MACE-MPA-0 (machine-learned potential) run on PdFe₃CuNi₂ (P1, No. 1) finished: vt (polycrystal) = 2.640 km s⁻¹, Debye temperature from elastic wave velocities = 381.9 K
HSE06+D3 run on HfZrS4 (C2/c) finished: cell volume per atom = 23.0 Å³ per atom
r2SCAN+SOC run on ordered Ga₀.₄Al₀.₆P₀.₆Sb₀.₄ (Imm2, No. 44) finished: mh* (harmonic average over directions) = 0.229 m_0
r2SCAN run on Mn5Si3-type Zr₅Si₃ (P6₃/mcm, No. 193), point defect Bi_Zr (8-fold site), 10% Bi doping finished: average DOS within approximately ±0.4 eV of the Fermi level = 0.616 states/eV per atom
r2SCAN run on CuAl2-type iron digermanide, point defect Co_Ge, substituted fraction x = 1/16 finished: a = 5.929 angstrom, cell length c = 4.866 angstrom, ⟨d⟩ from the doped site to its 15 NNs = 2.856 angstrom, atomic volume change ΔΩ/Ω0 = -0.800 %
PBEsol run on Fe4Ge, (110) film, about 9 Å thick, with Co for the outermost Fe finished: average distance from each atom to its closest neighbor = 2.392 angstrom, separation of the outermost nuclei along the surface normal = 7.546 angstrom, nearest-neighbour separation between a substitutional atom and the host film = 2.364 angstrom
rev-vdW-DF2 run on ZrGeSSe₃ (Cmc2₁, No. 36) finished: mh* (harmonic average over directions) = 0.555 m_0
MACE-MPA-0 (machine-learned potential) run on Ag3Cu4 (Fmmm) finished: cell volume per atom = 14.6 Å³ per atom